Computed values

β-trisilicon tetranitride, Sn substituting for Si, total magnetization (μB): 1 for q = -1, 0 for q = -2 by HISS + one-dimensional multiphonon theory with HSE06 coupling (remark: one charge is never the lowest (negative U); it has rearranged away from the named sites; one vibration describes it poorly; depends on where the coupling is taken; such values missed their lab check badly, and real capture can be far faster) → direct multiphonon electron capture cross-section at room temperature, charge state -1 1.3e-17 cm²
beta-carborundum, Fe substituting for Si, net charge +1, 1 unpaired e⁻, 1E20 defects/cc, free-carrier scattering omitted by r²SCAN + T-matrix and Boltzmann transport (remark: this method missed its lab check on dopants that give free carriers; the defect's scattering is probably a little low; leaves out scattering by the defect's spin or reorientation; may not be converged in the phonon mesh) → κ_L (300 K, boundary MFP 20 nm) 29.9 W/m·K, κ_L (300 K, boundary MFP 100 nm) 66.3 W/m·K, κ_L (300 K, boundary MFP 1000 nm) 124 W/m·K
Si-N bond breaking in silicon nitride (modeled by the cluster Si(NHSiH3)2(OH)-NHSiH3) by H2O with assistance from 1,2-ethanediamine in aqueous solution, extra explicit waters: 3, etchant: 1 M, mechanism: associative, path: alternative to the lowest found by LC-ωPBE-D3(BJ)/SMD//B3LYP-D4 (remark: this method missed its lab check; ωB97M-V's Si-N barriers are far below those from measured etch rates) → maximum Gibbs energy rise from the reactants or any minimum to a later transition state at 25 °C 60.9 kJ/mol
loss of one H atom from adsorbed CH3OH to the Mo(110) surface, leaving CH2OH* and H*, at a fluorine precoverage of 10.7 atoms per nm², slab area 1.12 × 10⁻¹⁴ cm² per cell by r²SCAN+rVV10//rev-vdW-DF2 (remark: the same calculation in rev-vdW-DF2 missed its lab check on clean surfaces' barriers; the layer has a lower arrangement that the search missed; the barrier may be too high, as the path starts above the reactants' lowest state; counts from the reactant's rearranged layer; the top may be too high, as its layer is in a higher form than the reactant's) → transition-state energy relative to that on the clean surface, both referenced to the gas phase 0.07 eV
gas-phase dissociative electron attachment e⁻ + HfEt(NMe2)3 → Hf(NMe2)3⁻ + C2H5 by PBE0-D3(BJ)//ωB97X-D3(BJ) (remark: not checked against measurements) → 0 K thermochemical threshold energy 2.99 eV
amorphous Al2O3 with 7.2 OH per nm², band of the bend of OH bonded to three Al (the higher in wavenumber of 2 such; one mode per cell), 1.1 nm² cell by GGA-PBEsol (remark: such values missed their lab check in r2SCAN+rVV10; one small patch, and a learned potential made the glass) → harmonic vibrational wavenumber ν̃ 1389 cm⁻¹
Al(C2H5)Br adsorbed on Al3Sc(111) exposing both Al and Sc atoms by rev-vdW-DF2 → internal C-C bond length of the adsorbate 1.54 angstrom
InGaZnO4 in the amorphous state, O atom (neighbours Ga at 1.83 Å (which has 4 O), Ga at 1.90 Å (3 O), Zn at 1.93 Å (4 O); 3.5 Å from the defect) at an O vacancy holding one H (charge -1; as H on metal; the missing O was bonded to 2 Ga and 1 Zn; nearest metals Zn at 1.6 Å, Ga at 1.8 Å, Ga at 1.9 Å, Zn at 3.2 Å and In at 3.3 Å) by HSE06 ΔSCF on r²SCAN geometries (remark: not checked against measurements; a learned potential made the glass; it may ionize in a larger cell; metals trap two of the electrons, and in HSE06 such forms are almost never as stable as charge +1; without the cell's charged background, about 0.2 eV higher per unit of positive charge) → core-electron binding energy shift ΔCEBE of O 1s from the O mean in the defect-free film -0.23 eV